compound, case, theory, separation of the closest atomic planes of layers 1 and 2 (numbered bottom to top) [Å], separation of the closest atomic planes of layers 2 and 3 (numbered bottom to top) [Å], separation of the closest atomic planes of layers 3 and 4 (numbered bottom to top) [Å], separation of the closest atomic planes of layers 4 and 5 (numbered bottom to top) [Å], separation of the closest atomic planes of layers 5 and 6 (numbered bottom to top) [Å]
"WSe2, 6 layers, AbA CaC AbA BcB AbA BcB stacking", "stacking sequence read from the bottom up, capital letters denote anions", r2SCAN+rVV10, 3.277, 3.267, 3.266, 3.266, 3.278